First-principles data

Formula; Space group; System; Functional; Remark; Result
gas-phase electron-impact dissociative ionization CClBr₃ + e⁻ → Cl⁺ + CBr₃ + 2e⁻; -; -; r2SCAN-D4//ωB97X-D3(BJ); -; thermochemical threshold Eth(0 K) 15.75 eV
HN(CH₃)₂(ads) on HfSi(210) (Si-term., b < c < a); -; -; rev-vdW-DF2; this method missed its lab check; "adsorption energy E_ads (negative = bound) -1.54 eV; formation energy taking CH₄(g), NH₃(g) and H₂(g) as reference states 0.35 eV"
C at the Σ7 (21-30)[0001] symmetric tilt grain boundary in hcp Ru; -; 1.64 solute atoms per nm²; r2SCAN; this method missed its lab check; minimum segregation energy over all sites, relative to the most stable bulk Ru site (negative if bound) -1.30 eV
reaction MoCp(CO)2(NO)(g) + 4/3 O3(g) → Mo(s) + 7 CO(g) + 5/2 H2(g) + 1/2 N2(g); -; -; ωB97M(2) with measured sublimation enthalpies; the same calculation in ωB97M-V missed its lab check; 298 K reaction enthalpy -7.69 eV
rutile-phase TiO₂ containing 1 Y in place of Ti and 1 F in place of O per 16 formula units; -; lowest in energy of the arrangements tried, relaxed to σij = 0, Cm space group; r2SCAN+rVV10; "not checked against measurements; the rutile cell can't hold a distortion that may lower it"; "O-projected weight of the valence band edge 0.97; titanium character of the conduction-band-edge states 0.96"
β-silicon nitride; P6₃/m, no. 176; silicon on the nitrogen site (Si_N), at the N site with 3 Si neighbors (average distance 1.73 Å), spin moment 1 μB in the 0 charge state and 0 μB in the -1 charge state, with the -1 charge state in a metastable structure; HSE06; "one charge is never the lowest (negative U); such energies were too low in their lab check"; "Eem^vert (e⁻ capture, initial q = 0) 0.89 eV; vertical optical transition energy for electron ionization at q = -1 2.34 eV; Eem for hole capture at q = -1 (vertical, if radiative) 3.43 eV; vertical hole photoionization energy of the defect in charge state 0 4.88 eV"
low-density amorphous InGaZnO₄ (4.75 g/cm³); -; O atom (bonded to 1 In and 2 Zn at 1.86 to 2.12 Å), pristine, quenched model 1; LAK on r2SCAN geometries; "such values missed their lab check; a learned potential made the glass"; electric quadrupole coupling constant C_Q of the O-17 nucleus 5.49 MHz
amorphous In-Ga-Zn oxide (In:Ga:Zn = 2:1:1); -; "Zn atom (bonded to 4 O; 3.69 Å from the defect) at an O vacancy holding one H (charge +1; as H on metal; the missing O was bonded to 2 In and 1 Ga; nearest metals In at 2.1 Å, In at 2.1 Å, Ga at 2.8 Å, Zn at 3.7 Å and Ga at 3.9 Å)"; LAK on r2SCAN geometries; "such values missed their lab check; a learned potential made the glass; includes a lasting rearrangement of the glass"; ⁶⁷Zn NQCC (C_Q) 23.0 MHz
F adsorbed on clean Si(100)-p(2×2) with tilted dimers, 10.2 atoms/nm²; -; reaction 1/2 F2(g) → F(surface), 1.18 nm^2 surface supercell; HSE06//r2SCAN+rVV10; "r2SCAN+rVV10 missed its lab check on metals; a rebuilt layer, which a real surface needn't reach"; "ΔEr averaged over coverage from 0 to this value -4.54 eV; ΔEr averaged over the coverage interval starting at 8.5 nm⁻² and ending at this coverage -4.06 eV"
fluorinated wurtzite ZnO(10-10), with 11.9 F per nm²; -; "band of the antisymmetric Zn-O stretch of O bonded to four Zn (mixed with the skeletal bend at Zn bonded to two F and two O; skeletal bend at Zn bonded to F and three O; 8 modes per cell), supercell cross-section 1.3 nm²"; rev-vdW-DF2; such values missed their lab check in r2SCAN+rVV10; intensity-weighted band center in the harmonic approximation 498 cm⁻¹
gaseous HfH3; -; name: hafnium trihydride; r2SCAN-D4//ωB97X-D3(BJ); "not checked against measurements; a ground state's spin is unsure"; "adiabatic EA 0.61 eV; anion vertical detachment energy 0.60 eV"
LuAgSn; P63mc; r2SCAN structure; PBEsol; -; average Fermi velocity 6.08 ×10⁵ m/s
amorphous 2:2:1 indium-gallium-zinc oxide; -; O atom (bonded to 1 In and 2 Ga at 1.84 to 2.11 Å), pristine, quenched model 4; HSE06 on r2SCAN geometries; "such values missed their lab check; a learned potential made the glass"; electric quadrupole coupling constant C_Q of the O-17 nucleus 6.89 MHz
[Ta(C₄H₄O₆)(OH)₃(H₂O)] (solvent: water); -; "distorted octahedral, singlet, ligand bound by 1 alcohol O and 1 carboxyl O, protonated at alcohol O and carboxyl O; ligand, in any protonation state: L-tartrate"; ωB97M-V/SMD//B3LYP-D4 with no outer waters; -; "Wiberg bond order from Ta to the ligand's alcohol O 0.82; Wiberg bond index (WBI) for Ta–O(carboxyl) 0.47; smallest Ta–O(hydroxide) Wiberg bond index (WBI) 0.93; maximum tantalum–hydroxide bond order (Wiberg) 0.97; tantalum–water Wiberg bond order (WBO) 0.30"
the gas-phase reaction Al(CH3)3 + SiH(NH2)3 → AlH(CH3)2 + Si(CH3)(NH2)3; -; "second reactant: a molecular model of a hydride on nitride; surface modeled: silicon nitride"; r2SCAN-D4//ωB97X-D3(BJ); "not checked against measurements; the pair has a much lower bound form, so the molecule may stay on the site instead"; ΔH_rxn at 298 K -3.6 kJ mol⁻¹
amorphous 1:3:2 indium-gallium-zinc oxide; -; O atom (bonded to 1 In and 2 Ga at 1.81 to 2.18 Å), pristine, quenched model 4; r2SCAN with semicore states; "such values missed their lab check; a learned potential made the glass"; electric quadrupole coupling constant C_Q of the O-17 nucleus 5.39 MHz